Simulation summary

Cu2MgPtSc4 (R-3m, no. 166) by r2SCAN => product of resistivity and electron mean free path along the least favourable axis 20.4 ×10⁻¹⁶ Ω m²
Cu3ScZn6 (P21/c, no. 14) by r2SCAN => product of resistivity and electron mean free path along the least favourable axis 16.2 ×10⁻¹⁶ Ω m²
Ge2IrPtY (P4/nmm, no. 129) by r2SCAN => product of resistivity and electron mean free path along the least favourable axis 39.7 ×10⁻¹⁶ Ω m²
Mg3SrZn (P21/m, no. 11) by r2SCAN => product of resistivity and electron mean free path along the least favourable axis 22.5 ×10⁻¹⁶ Ω m²
Ru4ScTi3 (Pmmm, no. 47) by r2SCAN => product of resistivity and electron mean free path along the least favourable axis 21.1 ×10⁻¹⁶ Ω m²
Pb5Rh4 (Fmmm, no. 69) by r2SCAN => product of resistivity and electron mean free path along the least favourable axis 35.2 ×10⁻¹⁶ Ω m²
Sc4Pd2Zn (R-3m) by r2SCAN => product of resistivity and electron mean free path along the least favourable axis 21.2 ×10⁻¹⁶ Ω m²
InTaZn2 (P4/mmm, no. 123) by r2SCAN => product of resistivity and electron mean free path along the least favourable axis 18.5 ×10⁻¹⁶ Ω m²